Computed values

Calculations on cyclo[CH<sub>2</sub>CH<sub>2</sub>CH<sub>2</sub>CHCH]* on Al/Cu-terminated η2 CuAl (001) (cell axes b < c < a) with rev-vdW-DF2 (remark: this method missed its lab check on binding energies) yield a harmonic Gibbs free energy of adsorption at 10 Pa and 200 °C of 0.03 eV, a harmonic Gibbs free energy of adsorption at 10 Pa and 300 °C of 0.30 eV and a harmonic Gibbs free energy of adsorption at 10 Pa and 400 °C of 0.57 eV.